Calculated properties

[r2SCAN meta-GGA] tetragonal Cd6SnSb (P4/mmm, #123), substitutional lead impurity at the cadmium site (PbCd) (next to 8 Cd and 2 Sb), 8.33% Pb doping: density of electronic states g(E) within roughly 0.4 eV on either side of the Fermi level = 0.422 states/eV per atom